Q: What does PET-OMAD-S (machine-learned potential) give for AgRu2Al3In in Amm2?
A: The atomic volume is 15.3 Å3/atom.

Q: What does r2SCAN meta-GGA give for Ni3Cu3Ga2 in Pmmm (-3% (010) biaxial strain)?
A: The atomic volume is 11.2 Å3/atom.

Task: estimate the HSEsol result for BaRh3Cu2 in P6/mmm.
Answer: atomic volume 16.7 Å3/atom

Q: What does GGA-PBEsol give for Ga3Al3P4N2 in P3m1?
A: The atomic volume is 16.8 Å3/atom.

Task: estimate the MACE-MPA-0 (machine-learned potential) result for Zr4FeNiAs2 in Pm.
Answer: atomic volume 17.7 Å3/atom

Q: What does WC give for MnTaMoIr in F-43m?
A: The atomic volume is 14.9 Å3/atom.

Q: What does PET-OMAD-S (machine-learned potential) give for Hg2SnSiAs4 in C2?
A: The atomic volume is 25.9 Å3/atom.

Q: What does MACE-MPA-0 (machine-learned potential) give for Hf4VMoN4 in Cm?
A: The atomic volume is 12.8 Å3/atom.